Computed values

crystal & symmetry & method & magnetic moment [Bohr magnetons per atom] \\
\hline
SrPdSnSe2S2 & #125 & r2SCAN meta-GGA & 0.0 \\
TiNb2WMoTc2 & Pnma & r2SCAN meta-GGA & 0.0 \\